Simulation summary

crystal & space group & system & theory & cleavage energy [J/m2] \\
\hline
SbAsTe3 & Pnma & sheet, 3 layers & HSE06+D3 & 0.3 \\